DFT results

DFT-r2SCAN run on Pd2InF8 [C2/m], Cl substituting for F (site 3 of 3), 1 in 24 finished: substitution energy = 1.78 eV
DFT (LDA) run on A15 Ta3Au, iridium at the gold position (Ir_{Au}), 1 of 8 replaced (remark: doubtful: it includes the strain energy of another functional's geometry) finished: substitution energy = -1.60 eV
DFT-r2SCAN run on PdNiF6 [R-3], cobalt at the nickel position (Co_{Ni}), 1 of 4 replaced finished: substitution energy = -0.29 eV
DFT-HSE06 run on Cd2OS [Pnma], copper at the cadmium position (Cu_{Cd}) (4-fold site), 1 of 16 replaced (remark: doubtful: it includes the strain energy of another functional's geometry) finished: substitution energy = 1.45 eV
DFT-PBEsol run on V4InC2Sb [P-6m2], W substituting for V (site 2 of 2), 1 in 16 finished: substitution energy = 0.86 eV
DFT-r2SCAN run on La3Rh9P2 [P-3m1], sulfur at the phosphorus position (S_{P}), 1 of 4 replaced finished: substitution energy = 0.88 eV
vdW-DF-C09 run on MoReS3Te [Pm], bismuth at the molybdenum position (Bi_{Mo}) (3-fold site), 1 of 4 replaced (remark: doubtful: it includes the strain energy of another functional's geometry) finished: substitution energy = 4.04 eV
DFT-HSE06 run on Ru3RhAl4 [P4/mmm], zinc at the aluminum position (Zn_{Al}) (next to 4 Rh and 4 Ru), 1 of 16 replaced finished: substitution energy = 2.00 eV
DFT-PBEsol run on La2Au3Cu [Pmm2], platinum at the gold position (Pt_{Au}) (next to 3 Au), 1 of 12 replaced finished: substitution energy = -0.29 eV
DFT-HSE06 run on Sr6NbO8 [I4/mmm], sulfur at the oxygen position (S_{O}) (6-fold site), 1 of 16 replaced finished: substitution energy = 2.82 eV
DFT-PBEsol run on Pd3Ge4 [R-3m], cobalt at the palladium position (Co_{Pd}) (next to 7 Ge and 1 Pd), 1 of 12 replaced finished: substitution energy = 0.22 eV
MACE-MPA-0 (machine-learned potential) run on A15 Cr3Ge, nickel at the chromium position (Ni_{Cr}), 1 of 24 replaced finished: substitution energy = 0.46 eV
OFR2 run on Ni2B [I4/mcm], Na substituting for Ni, 1 in 16 (remark: doubtful: it includes the strain energy of another functional's geometry) finished: substitution energy = 2.82 eV
vdW-DF2 run on L12-ordered Fe3Pt, germanium at the iron position (Ge_{Fe}), 1 of 24 replaced (remark: doubtful: it includes the strain energy of another functional's geometry) finished: substitution energy = 0.44 eV
AM05 run on hexagonal WC, iron at the tungsten position (Fe_{W}), 1 of 18 replaced (remark: doubtful: it includes the strain energy of another functional's geometry) finished: substitution energy = 1.89 eV
N12 run on fergusonite LuNbO4 [C2/c], silver at the niobium position (Ag_{Nb}), 1 of 4 replaced finished: substitution energy = 12.79 eV